First-principles data

* quartz (SiO2) in P3221, no. 154, Au incorporated on the Si sublattice (AuSi), net spin moment: 2 μB for charge +1, 1 μB for charge 0: HISS configuration-coordinate difference ΔQ between the q = +1 and q = 0 equilibrium geometries 2.72 amu^½ Å, largest single-atom relaxation between charge states +1 and 0 0.27 angstrom
* monoclinic HfO2, P incorporated on the Hf sublattice (PHf), μ_tot(q = +1) = 0 μB, μ_tot(q = 0) = 1 μB, q = +1 in a metastable atomic configuration: r²SCAN (remark: one charge is never the lowest (negative U)) configuration-coordinate difference ΔQ between the q = +1 and q = 0 equilibrium geometries 6.46 amu^½ Å, largest single-atom relaxation between charge states +1 and 0 0.78 angstrom
* 4H-SiC in P63mc, Ti on Si's site next to a vacancy of C, on the hexagonal site of C and the quasi-cubic site of Si, net spin 1 μB at charge +1 and 0 μB at charge 0: r²SCAN (remark: the spin is unsure) configuration-coordinate difference ΔQ between the q = +1 and q = 0 equilibrium geometries 1.23 amu^½ Å, largest single-atom relaxation between charge states +1 and 0 0.10 angstrom
* diamond cubic Si in Fd-3m, no. 227, H–Pt complex (H_i–Pt_Si), net spin moment: 0 μB for charge +1, 1 μB for charge 0: HSE06 configuration-coordinate difference ΔQ between the q = +1 and q = 0 equilibrium geometries 3.55 amu^½ Å, largest single-atom relaxation between charge states +1 and 0 0.56 angstrom